DFT results

* Ga2InB2P5 in I-4m2: PBEsol volume 17.2 Å³/atom
* K4BrCl3 in Im-3m: PET-OMat-S (machine-learned potential) volume 29.5 Å³/atom
* TaMoSe4 in P-6m2, Cl substituting for Se (next to 3 Mo), 1 in 16: r²SCAN (remark: doubtful: it includes the strain energy of another functional's geometry) substitution energy 0.39 eV
* Pb2HfZrO6 in R3m: PBEsol lattice constant a 5.849 Å, lattice constant c 14.54 Å
* ordered PtSSe0.5Te0.5 in Cm, (010) slab, 7.5-Å-thick slab: PET-OMat-S (machine-learned potential) surface energy 0.89 J/m2
* wurtzite BN, (11-20) slab, 6.4-Å-thick slab: PBEsol mean distance to the nearest neighbour 1.490 Å, distance between the film's outermost nuclei 5.013 Å, shortest distance between two atoms 1.413 Å
* CuAl in P4/mmm, Vac_Cu^{×} center, 32 atoms/cell: PBEsol density of states within about 0.4 eV of the Fermi level 0.277 states/eV per atom
* PbTaSe2 in P-6m2, (11-20) slab, 7.0-Å-thick slab: LDA (remark: doubtful) density of states within about 0.2 eV of the Fermi level 0.401 states/eV per atom